First-principles data

Compound	Symmetry	Theory	Result
BaAgInSe3	P21/m	r2SCAN+rVV10	hole mass (along b) 0.35 m_e; hole mass (at 6° from a) 2.4 m_e; hole mass (at 6° from the normal to the ab plane) 14 m_e
strontium cobalt americium oxide (Sr₃Co₂AmO₈)	No. 1	r2SCAN+U	nearest neighbours (Co–O) 1.88 Å; nearest neighbours (Am–O) 2.18 Å; nearest neighbours (Sr–O) 2.39 Å
strontium zinc gallium nitride (Sr₂ZnGaN)	No. 11	r²SCAN	volume 23.9 Å³ per atom
Ba₂F₂MnS₃	No. 62	r²SCAN	mean electron effective mass 11.00 electron masses
NaAu(CN₃S₂)₂·3H₂O	No. 2	HSE06	calculated band gap 2.82 eV
cesium ytterbium indium selenide (CsYbInSe₃)	No. 63	r2SCAN+rVV10	band centre from the Fermi level (filled shells, In 5s) -7.84 eV; electrons per atom (filled shells, In 5p) 1.6; electrons per atom (filled shells, Se 4p) 4.7; band centre from the Fermi level (filled shells, Se 4p) -3.79 eV
LaYPd4Ga2	Pmc21	r²SCAN	plasma frequency 2.71 eV; rms Fermi velocity 3.67 ×10⁵ m/s; resistivity times mean free path 26.2 ×10⁻¹⁶ Ω m²; lowest plasma frequency 2.26 eV; highest plasma frequency 3.26 eV; resistivity times mean free path along best axis 18.6 ×10⁻¹⁶ Ω m²
BaSrAg3	Cmcm	r²SCAN	nearest neighbours (Ag–Ag) 2.79 Å; nearest neighbours (Sr–Ag) 3.27 Å; nearest neighbours (Ba–Ag) 3.54 Å
Ba₅Sr₂Mg intermetallic	No. 26	r²SCAN	electrons outside the atoms per formula unit 0.09
molybdenum nickel antimonide (MoNi₁₂Sb₃)	No. 123	r²SCAN	nearest neighbours (Mo–Ni) 2.52 Å; nearest neighbours (Ni–Ni) 2.52 Å; nearest neighbours (Ni–Sb) 2.59 Å
BaMg₅Ag₂ intermetallic	No. 71	r²SCAN	reflectance (450 nm) 69 %; reflectance (550 nm) 73 %; reflectance (633 nm) 75 %; reflectance (650 nm) 75 %
(NH4)3Ta2(NH)3Cl7	Cmcm	r2SCAN+rVV10	mean Bader basin volume (Ta) 10.4 Å³; mean Bader basin volume (N) 15.5 Å³; mean Bader basin volume (H) 3.5 Å³; mean Bader basin volume (Cl) 33.0 Å³